Calculations on YS2 (yttrium disulfide) (C2/m, #12) with r2SCAN yield a band-gap shift per unit pressure of -25.1 meV/GPa, a calculated band gap volume deformation potential of 1.87 eV, a calculated logarithmic volume derivative of the minimum direct bandgap of 1.09 eV and a bulk modulus under hydrostatic loading of 74.3 GPa. Calculations on K3Ca2UO6 (C2/m, #12) with r2SCAN+U shifted to the HSE06 gap yield a refractive index along c* at a wavelength of 589 nm of 1.79, a refractive index along the b axis at 589 nm of 1.85 and an index of refraction along a at a wavelength of 589 nm of 1.85. Calculations on TiVI6 (P-31m, #162) with r2SCAN+U+rVV10 yield a mean net atomic charge of Ti from Bader analysis of 1.74 e, a mean net atomic charge of V from Bader analysis of 1.24 e and a mean net atomic charge of I from Bader analysis of -0.50 e. With GW (G0W0@r2SCAN), we obtain for SrYF5 (C2/c) a calculated minimum vertical gap between the valence and conduction bands of 11.57 eV, a Z factor at the valence band edge of 0.81, a quasiparticle weight at the conduction band minimum of 0.88, a calculated energy gap including spin-orbit interaction of 11.56 eV and a calculated direct gap Eg,dir with spin-orbit coupling included of 11.56 eV. Calculations on Ca3Pd2Ag (Cmmm) with r2SCAN yield a bulk modulus K of 54 GPa. Calculations on La3PdGa3Ge2 (P-62m, #189) with r2SCAN yield an electronic density of states at the Fermi level N(EF) of 0.40 per eV per atom. With r2SCAN+rVV10, we obtain for TaOBrCl2 (C2/m) a mh* (∥ b) of 2.9 m₀, an effective hole mass along a direction tilted 10° from the normal to the a–b plane of 6.9 m₀ and a hole band mass in a direction inclined at 10° to [100] of 33 m₀. Calculations on La2ScZrSb4 (P2/m, #10) with r2SCAN+rVV10 yield an electronic density of states at the Fermi level N(EF) of 0.31 per eV per atom.